Computed values

Formula & System & Theory & e²qQ/h of ²⁷Al [MHz] & net spin within the atom's Voronoi cell [electrons] \\
\hline
aluminum nitride (AlN) & C(N)–Y(Al) pair, charge 0, spin 1/2, about C3v symmetry, nucleus: Al with 4 N at 1.90 to 1.92 Å, 2.73 Å from the atom with the most spin & DD-PBE0 on HSE06 geometries & 2.96 & 0.006 \\